Calculated properties

- Al at the Σ = 9 (221)[11̄0] symmetric tilt grain boundary in bcc Mo, substitutional at Mo site, 3.36 solute atoms/nm²: r²SCAN + Landauer transport (remark: this method missed its lab check on pure metals' clean boundaries; may not be converged) impurity-induced excess boundary resistance (resistance × area) 0.238 fΩ m², AR 1.13 fΩ m², mean reflection coefficient for electrons 57.5 %, Landauer–Büttiker conductance per unit area 0.5084 ×10¹⁵ S/m²